Calculated properties

PET-MAD-S 1.6+D3(BJ) (machine-learned potential) gives HgCd₂Mg₂SeTe₄ (Cm) (-1% isotropic strain within the (010) plane) an energy relative to the unstrained cell of 1.216 meV/atom and a mean in-plane stress, positive in tension of -0.601 GPa. HSE06 predicts that Zn₃CdSe₂Te₂ (Pm) (under biaxial strain of -3.6% in the (010) plane, other dimensions fixed) (remark: doubtful: two programs disagree under PBEsol) has an energy relative to the unstrained cell of 28.91 meV/atom.